DFT results

monoclinic hafnium dioxide, substitutional Zr on the Hf site neighboring an interstitial Cu atom, charge 0, spin 1/2, about C1 symmetry, nucleus: Cu with 3 O at 1.95 to 2.19 Å, 1 Zr at 2.55 Å and 3 Hf at 2.63 to 2.74 Å, part of the defect, 2.55 Å from the atom with the most spin | PBEsol on HSE06 geometries (remark: not checked against measurements; this charge is never the stable one) | e²Qq/h for ⁶³Cu -33.2 MHz